r2SCAN+rVV10 run on bare W(110), H2O adsorbed on a full inhibitor layer of ethanethiol (bound by EtSH → C2H5S* + ½ H2; 6.1 per nm²), 1.48 nm² cell finished: nearest-neighbor distance from the molecule's H to surface C = 2.45 angstrom, net Bader charge of the adsorbed molecule = -0.01 e
r2SCAN+rVV10 run on Si(100)-(2×1), with one H on each dimer atom, carrying the product of Mo(cht)(CO)3 → Mo(cht)(CO)2* + CO, H2 adsorbed, 1.18 nm² cell finished: nearest-neighbor distance from the molecule's H to surface C = 2.99 angstrom